Simulation summary

Q: What does DFT-HSE06 give for orthorhombic Al<sub>5</sub>As<sub>2</sub>P<sub>2</sub>Sb (#44) (remark: doubtful: it includes the strain energy of another functional's geometry)?
A: The ΔH<sub>mix</sub> relative to Al<sub>5</sub>As<sub>4</sub>Sb (Imm2) and Al<sub>5</sub>P<sub>4</sub>Sb (Imm2) is 3.106 meV atom⁻¹.